Computed values

1. Sn on Mo's site in amorphous MoN, mean over sites: r²SCAN (remark: not checked against measurements; a learned potential made the glass; only 2 sites gave a value; sites were chosen for an easy hop of the host's atom) difference in vacancy-mediated diffusion activation energy from Mo self-diffusion, taken as barrier difference less vacancy binding energy -1.88 eV